Simulation summary

Within r²SCAN, the Σ3 (77-2)/(1 1 10)[1-10] asymmetric tilt grain boundary in bcc Ta (remark: not checked against measurements) is found to have a W_sep (to plain, relaxed crystal faces) of 4.54 J/m2 and a Griffith work of fracture of the perfect crystal on the boundary planes of 5.60 J/m2.
Within r²SCAN, the Σ3 (44-5)/(-2-27)[1-10] asymmetric tilt grain boundary in fcc Rh (remark: not checked against measurements) is found to have a W_sep (to plain, relaxed crystal faces) of 3.86 J/m2 and a Griffith work of fracture of the perfect crystal on the boundary planes of 5.12 J/m2.
the Σ67 (337)[1-10] symmetric tilt grain boundary in diamond-cubic Ge was studied in r²SCAN (remark: not checked against measurements; a lower structure may exist; may depend on the cell's size), where its W_sep (to plain, relaxed crystal faces) equals 1.85 J/m2.
the Σ73 (11 5 0)[001] symmetric tilt grain boundary in bcc W was studied in r²SCAN (remark: not checked against measurements), where its W_sep (to plain, relaxed crystal faces) equals 5.06 J/m2 and its Griffith work of fracture of the perfect crystal on the boundary planes equals 8.11 J/m2.
the Σ31 (651)[-111] symmetric tilt grain boundary in rock-salt TiN was studied in r²SCAN (remark: not checked against measurements), where its W_sep (to plain, relaxed crystal faces) equals 3.63 J/m2 and its Griffith work of fracture of the perfect crystal on the boundary planes equals 5.87 J/m2.
Within r²SCAN, the (411) twin boundary in β-Sn (remark: not checked against measurements; r2SCAN puts another bulk phase lower) is found to have a W_sep (to plain, relaxed crystal faces) of 0.80 J/m2.
Within r²SCAN, the (31-42) boundary between twin-related grains of WC in the WC crystal structure (remark: not checked against measurements) is found to have a W_sep (to plain, relaxed crystal faces) of 4.67 J/m2 and a Griffith work of fracture of the perfect crystal on the boundary planes of 8.48 J/m2.
Within r²SCAN, the (11-24) twin boundary in WC-type TaN (remark: not checked against measurements) is found to have a W_sep (to plain, relaxed crystal faces) of 4.63 J/m2 and a Griffith work of fracture of the perfect crystal on the boundary planes of 7.37 J/m2.
Σ3 [1-10] tilt ATGB in fcc Au with (110) and (114) terminating planes was studied in r²SCAN (remark: not checked against measurements), where its W_sep (to plain, relaxed crystal faces) equals 1.97 J/m2 and its Griffith work of fracture of the perfect crystal on the boundary planes equals 2.17 J/m2.
the Σ3 (110) twist grain boundary in rock-salt TiC was studied in r²SCAN (remark: not checked against measurements), where its W_sep (to plain, relaxed crystal faces) equals 4.95 J/m2 and its Griffith work of fracture of the perfect crystal on the boundary planes equals 7.81 J/m2.
Within r²SCAN, the Σ75 (7-51)[11-2] symmetric tilt grain boundary in rock-salt ZrN (remark: not checked against measurements) is found to have a W_sep (to plain, relaxed crystal faces) of 2.97 J/m2 and a Griffith work of fracture of the perfect crystal on the boundary planes of 5.11 J/m2.
Within r²SCAN, the Σ37 (743)[-111] symmetric tilt grain boundary in diamond-cubic Si (remark: not checked against measurements; may depend on the cell's size) is found to have a W_sep (to plain, relaxed crystal faces) of 2.39 J/m2.